First-principles data

Compound  Symmetry  Case  Functional  Remark  Result
monoclinic HfO2  P21/c  Ca on Hf's site next to S on O's site, charge +4, at a 3-fold site of O, C1 symmetry, atom: the defect's S, with 3 O, 3 Hf and 1 Ca as neighbours  r²SCAN  the structure may be metastable in r2SCAN  on-site force constant along the stiffest axis (all other atoms fixed) 49.3 eV/Å²; on-site force constant along the intermediate principal axis (all other atoms fixed) 39.6 eV/Å²; on-site force constant along the softest direction (all other atoms fixed) 34.9 eV/Å²
hexagonal La<sub>2</sub>O<sub>3</sub>  No. 164  (Al<sub>La</sub> + Va<sub>O</sub>) complex, charge +2, at a 6-fold site of O, 4-fold site of O and a 4-fold site of O, C1 symmetry, atom: the defect's Al, with 4 O as neighbours  r²SCAN  -  on-site force constant along the stiffest axis (all other atoms fixed) 24.9 eV/Å²; on-site force constant along the intermediate principal axis (all other atoms fixed) 22.6 eV/Å²; on-site force constant along the softest direction (all other atoms fixed) 19.5 eV/Å²
zircon-type HfSiO<sub>4</sub>  -  (N<sub>O</sub> + P<sub>Si</sub>) complex, charge +1, Cs symmetry, atom: the defect's N, with 1 P, 2 Hf and 4 O as neighbours  r²SCAN  -  on-site force constant along the stiffest axis (all other atoms fixed) 43.7 eV/Å²; on-site force constant along the intermediate principal axis (all other atoms fixed) 11.7 eV/Å²; on-site force constant along the softest direction (all other atoms fixed) 7.17 eV/Å²
zircon (ZrSiO<sub>4</sub>)  -  H<sub>i</sub> center, charge +1, C1 symmetry, atom: the defect's H, with 1 O and 1 Zr as neighbours  r²SCAN  -  on-site force constant along the stiffest axis (all other atoms fixed) 35.6 eV/Å²; on-site force constant along the intermediate principal axis (all other atoms fixed) 5.37 eV/Å²; on-site force constant along the softest direction (all other atoms fixed) 2.28 eV/Å²; harmonic zero-point energy difference (H minus D) 90 meV
4H-SiC  No. 186  Mg substituting for Si adjacent to vanadium substituting for Si, 4H polytype, charge +1, Cs symmetry, atom: the defect's Mg, with 4 C as neighbours  r²SCAN  -  on-site force constant along the stiffest axis (all other atoms fixed) 12.5 eV/Å²; on-site force constant along the intermediate principal axis (all other atoms fixed) 10.7 eV/Å²; on-site force constant along the softest direction (all other atoms fixed) 8.16 eV/Å²
zinc-blende Si<sub>0.5</sub>Ge<sub>0.5</sub>  No. 216  (F<sub>i</sub> + O<sub>i</sub>) complex, an ordered alloy, charge +1, Cs symmetry, atom: the defect's O, with 1 Si and 1 Ge as neighbours  r²SCAN  -  on-site force constant along the stiffest axis (all other atoms fixed) 41.9 eV/Å²; on-site force constant along the intermediate principal axis (all other atoms fixed) 11.2 eV/Å²; on-site force constant along the softest direction (all other atoms fixed) 2.25 eV/Å²
wurtzite AlN  -  (N<sub>i</sub> + N<sub>i</sub>) complex, charge 0, C1 symmetry, atom: the other of the defect's two N, with 2 N and 3 Al as neighbours  r²SCAN  -  on-site force constant along the stiffest axis (all other atoms fixed) 66.4 eV/Å²; on-site force constant along the intermediate principal axis (all other atoms fixed) 51.1 eV/Å²; on-site force constant along the softest direction (all other atoms fixed) 11.0 eV/Å²
diamond-cubic Ge  No. 227  (Si<sub>Ge</sub> + Si<sub>Ge</sub>) complex, at the measured lattice, charge 0, D3d symmetry, atom: the other of the defect's two Si, with 1 Si and 3 Ge as neighbours  r²SCAN  -  on-site force constant along the stiffest axis (all other atoms fixed) 12.8 eV/Å²; on-site force constant along the intermediate principal axis (all other atoms fixed) 12.2 eV/Å²; on-site force constant along the softest direction (all other atoms fixed) 12.2 eV/Å²